Calculated properties

Co₂VTa₃ (Fmm2), uniaxial strain ε = +1.5% along [001]; DFT-HSE06; cell volume per atom: 15 A^3/atom
Ta4VW (P4mm); GAM; cell volume per atom: 17 A^3/atom